Calculated properties

Within HSE06, a vacancy of O in HfSiO4 (I41/amd) (in its lowest form at each charge) (remark: not checked against measurements) is found to have a ΔE$_{f}$ (q = +2, E$_{F}$ = E$_{VBM}$) at a hydrostatic volume change ΔV/V$_{0}$ = -1.5% of 43 meV, a ΔE$_{f}$ (q = +2, E$_{F}$ = E$_{VBM}$) at a hydrostatic volume change ΔV/V$_{0}$ = +1.5% of -54 meV, a formation enthalpy change of the defect in charge state +2 with -2% equibiaxial strain in the (001) plane, Fermi energy at the valence-band edge of 56 meV, a formation enthalpy change of the defect in charge state +2 with +2% equibiaxial strain in the (001) plane, Fermi energy at the valence-band edge of -102 meV, a change in defect formation energy at -1% strain under uniaxial stress along [100] for charge state +2, most favorable orientation, Fermi level at the VBM of -68 meV and a change in defect formation energy at +1% strain under uniaxial stress along [100] for charge state +2, most favorable orientation, Fermi level at the VBM of -118 meV.
Within r²SCAN+rVV10, polar orthorhombic (Pca21) HfO$_{2}$ with Ba on 3.12% of the cation sites and compensating vacancies on 1.56% of the O sites ((001) film, +2% biaxial strain, one Hf$_{31}$BaO$_{63}$ SQS) is found to have a mass density of 10.077 g/cm^3 and an effective frequency of the polar phonons of 279 1/cm.
A surface F atom (bonded to Hf; 0.5 Å below the adsorbate-free surface's top heavy atom) beside intact adsorbed iPrOH on HfO$_{2}$(-111) (monoclinic, fluorinated, F coverage 18.3 nm⁻²) (adsorbate coverage of 0.76 per nm²) was studied in r²SCAN ΔSCF on r²SCAN+rVV10 geometries (remark: its lab check passed, but had no case like this; the surface is metastable, as it has a lower form; a bond of the surface opens), where its BE(F 1s) relative to E$_{vac}$ of the surface prior to adsorption (single-line experimental calibration) equals 691.16 eV.
the reaction Al(C2H5)* → Al* + C2H5* on Al-terminated θ-CuAl2(001) was studied in rev-vdW-DF2 (remark: this method puts whole depositions too far uphill), where its surface reaction energy ΔE, each adsorbate in its own cell equals -0.21 eV.
gaseous Al(NMe2)3 was studied in RPBE//r²SCAN+rVV10 (remark: only r2SCAN+rVV10 has a lab check's verdict), where its dimer formation energy from two monomers per dimer, negative if bound equals -0.83 eV.
the gas-phase dissociative ionization e⁻ + Nb(NH2)4 → Nb(NH2)3⁺ + NH2 + 2 e⁻ was studied in CCSD(T)//ωB97X-D3(BJ) (remark: not checked against measurements), where its reaction threshold energy from thermochemistry at 0 K equals 9.72 eV.
gaseous ZrCl3(StBu) (name: (tert-butanethiolato)trichlorozirconium) was studied in ωB97X-D3(BJ), where its maximum Cl-Zr-S angle equals 113 °.
Chevrel phase InMo$_{6}$S$_{8}$ (at the r2SCAN equilibrium geometry) was studied in r²SCAN, where its product of bulk resistivity and electron mean free path for current along a, with constant mean free path equals 49.9 ×10⁻¹⁶ Ω m², its ρ₀λ product along c (constant mean free path approximation) equals 27.7 ×10⁻¹⁶ Ω m² and its ρ·λ (constant-MFP model, with ρ taken as 3/Tr σ) equals 39.4 ×10⁻¹⁶ Ω m².
Within r²SCAN with semicore states, an O atom (bonded to 2 In, 1 Ga and 1 Zn at 1.92 to 2.22 Å) in amorphous In-Ga-Zn oxide (In:Ga:Zn = 1:2:1) (defect-free, quenched sample 3) (remark: such values missed their lab check; a learned potential made the glass) is found to have a C_Q(¹⁷O) of 1.38 MHz.
Within rev-vdW-DF2//r²SCAN+rVV10, the removal of one surface atom as PtH3(g) on H/Pt(111) with 30.0 H atoms nm⁻² adsorbed on the originally clean surface (0.80 nm² slab cell) (remark: not checked against measurements; a rebuilt layer, which a real surface needn't reach; an upper bound) is found to have a lowest-energy removal cost among the sites examined, any ligands taken off the surface of 3.63 eV.
Within transition-state theory on r²SCAN+rVV10 with RPBE's prefactor, a single Mo adatom on Co(0001) with Ga in a quarter of its top layer (remark: not checked against measurements; the added element's arrangement is assumed; the prefactor is assumed, and may be tenfold off) is found to have a site-exchange rate per path with a top-layer atom, 25 °C of 1.9e-06 s⁻¹, a site-exchange rate per path with a top-layer atom, 100 °C of 0.010 s⁻¹, a site-exchange rate per path with a top-layer atom, 250 °C of 180 s⁻¹ and a site-exchange rate per path with a top-layer atom, 400 °C of 41000 s⁻¹.
The model's only O atom bonded to two Al, one In and one Zn in the amorphous Al2O3 in a stack of a-Al$_{2}$O$_{3}$ on a-InGa$_{3}$Zn$_{2}$O$_{8}$ was studied in PBEsol on HSE06 geometries (remark: atoms' shifts narrowly missed their lab check; one small model of the interface; includes this model's interface dipole), where its oxygen 1s core-level binding-energy shift (initial state) from the average over the amorphous InGa$_{3}$Zn$_{2}$O$_{8}$ interior equals -0.59 eV.
Within LC-ωPBE-D3(BJ)/SMD//B3LYP-D4, the aqueous cleavage of the Si-N bond of Si(NHSiH3)2F-NHSiH3 (a cluster model of silicon nitride) by water (helped by H3PO4) (3 further explicit waters, etchant at 1 mol/L, associative path) (remark: this method missed its lab check) is found to have a Gibbs free energy of the reactant complex relative to the separated reactants at 25 °C of 28.4 kJ mol⁻¹, a ΔG for forming the first intermediate, an adduct, from the separate reactants at 25 °C of 30.5 kJ mol⁻¹, a ΔG(separated reactants → TS2) at 25 °C with 2 H transfers in TS2 of 31.4 kJ mol⁻¹, a G(INT2, adduct) − G(separated reactants) at 25 °C of 4.3 kJ mol⁻¹, a Gibbs free energy change at 25 °C from the isolated reactants to the third transition state (transfer of hydrogen) of 23.8 kJ mol⁻¹ and a G$_{rel}$ of the 3rd intermediate (adduct, T = 25 °C, zero at isolated reactants) of 3.2 kJ mol⁻¹.
a free pair of neutral hydrogen and phosphorus atoms (zero of energy at infinitely separated atoms, lowest electronic state obtained) was studied in scalar-relativistic Hartree-Fock (remark: not checked against measurements), where its potential energy of interaction with the atoms 1.2 Å apart equals -1.553 eV.
Sn at the Mo/SiO$_{2}$ coincidence phase boundary, (110) plane of Mo against the O-terminated (0001) plane of α-quartz SiO$_{2}$ (one solute atom per 1.19 nm², with SiO$_{2}$ strained -0.9% and -4.3% to fit a 17:6 surface-cell match at 4.7° rotation) was studied in GGA-PBEsol (remark: not checked against measurements; an idealized interface, with no sites tried inside the SiO2; the partner has distorted), where its solute segregation energy to the lowest-energy site from a substitutional site in bulk Mo (negative if bound) equals -0.89 eV.
the aqueous cleavage of the Si-Si bond of Si(BH3⁻)(SiH3)(OH)-SiH3 (a cluster model of silicon with boron) by HF (3 extra explicit H2O, [etchant] = 1 M, associative alternative to the lowest pathway found) was studied in ωB97M-V/SMD//B3LYP-D4 (remark: this method missed its lab check), where its free energy of activation ΔG$_{act}$ (25 °C, max. rise from reactants or any prior minimum) equals 102.3 kJ mol⁻¹.